We ran r²SCAN on orthorhombic intermetallic Nb6Fe2CuNi in #42 and found that its enthalpy of formation is 0.19 eV per atom.

We ran GAM on tetragonal intermetallic Rh3Pt5 in #139 (remark: doubtful: it includes the strain energy of another functional's geometry) and found that its enthalpy of formation is 0.02 eV per atom.

We ran LDA on cubic intermetallic VPd3 in #221 (remark: not the ground state; doubtful: it includes the strain energy of another functional's geometry) and found that its enthalpy of formation is -0.23 eV per atom.

We ran vdW-DF3-opt1 on rhombohedral CsAuF6 (cesium gold fluoride) in #166 (remark: doubtful: it includes the strain energy of another functional's geometry) and found that its enthalpy of formation is -1.60 eV per atom.

We ran BEEF-vdW on rhombohedral intermetallic AgInSn in #160 (remark: doubtful: it includes the strain energy of another functional's geometry) and found that its enthalpy of formation is 0.10 eV per atom.

We ran WC on rhombohedral intermetallic Rh3Ga2Al2 in #166 (remark: doubtful: it includes the strain energy of another functional's geometry) and found that its enthalpy of formation is -0.78 eV per atom.

When CsRbO in R3m is calculated with PBEsol, the enthalpy of formation is -1.01 eV per atom.

When tetragonal ordered Hf0.5Ti0.5In0.5Al0.5 in #139 is calculated with vdW-DF2, the enthalpy of formation is -0.17 eV per atom.